DFT results

Formula & Space group & Functional & Remark & Result \\
\hline
CePdBi & P6₃/mmc & r²SCAN+rVV10 & - & largest site-resolved magnetic moment 1.03 μ_B; spontaneous magnetization 0.15 T; absolute spin polarisation at the Fermi level 73 %; energy by which FM order is favored over the best competing order 2 meV per magnetic atom \\
Cr23C6-type Co₂₃B₆ & - & r2SCAN & - & largest site-resolved magnetic moment 2.23 μ_B; spontaneous magnetization 1.44 T; absolute spin polarisation at the Fermi level 54 %; energy by which FM order is favored over the best competing order 23 meV per magnetic atom \\
Ce₂CoGe & Amm2 & r2SCAN & - & largest site-resolved magnetic moment 0.87 μ_B; spontaneous magnetization 0.00 T; absolute spin polarisation at the Fermi level 0.0 %; energy by which FM order is favored over the best competing order -9 meV per magnetic atom \\
Ba₅Bi₃ & P6₃/mcm & PBE & - & largest site-resolved magnetic moment 0.06 μ_B; spontaneous magnetization 0.03 T; absolute spin polarisation at the Fermi level 42 %; energy by which FM order is favored over the best competing order 28 meV per magnetic atom \\
TlHf₂TiS₆ & P-62m & r2SCAN & the magnetic order is undecided & largest site-resolved magnetic moment 0.50 μ_B; spontaneous magnetization 0.00 T; absolute spin polarisation at the Fermi level 0.0 %; energy by which FM order is favored over the best competing order -1.3 meV per magnetic atom \\
Ba₂CuFeO₅ & P4/mmm & r²SCAN+U & - & largest site-resolved magnetic moment 3.84 μ_B; spontaneous magnetization 0.00 T; energy by which FM order is favored over the best competing order -67 meV per magnetic atom \\
LaMg₃Ru₂ & P6/mmm & r2SCAN & - & largest site-resolved magnetic moment 0.63 μ_B; spontaneous magnetization 0.14 T; absolute spin polarisation at the Fermi level 10 %; energy by which FM order is favored over the best competing order 15 meV per magnetic atom \\
LaZrSb & I4/mmm & r²SCAN+rVV10 & the magnetic order is undecided & largest site-resolved magnetic moment 0.20 μ_B; spontaneous magnetization 0.00 T; absolute spin polarisation at the Fermi level 0.0 %; energy by which FM order is favored over the best competing order -2 meV per magnetic atom \\